amorphous SiO<sub>2</sub> film surface with an areal OH density of 4.1/nm², reaction O-H* + Hf(NEtMe)4 → O-Hf(NEtMe)3* + HNEtMe (Hf(NEtMe)4 = tetrakis(ethylmethylamido)hafnium) at a full inhibitor layer of bis(dimethylamino)dimethylsilane (bound by SiMe2(NMe2)2 + H* → SiC4H12N* + C2H7N; 2.1 per nm²), less one molecule per cell,, 1.45 nm² surface unit cell; r2SCAN+rVV10 (remark: one patch of a glass that a learned potential made; the reference layer relaxed to a lower form; the slab has a lower form); Bader charge of the reacting O atom at the transition state: -1.53 e; Bader charge of the reacting H atom at the transition state: 0.57 e; Bader charge of the reacting Hf atom at the transition state: 2.41 e; Bader charge of the reacting N atom at the transition state: -1.27 e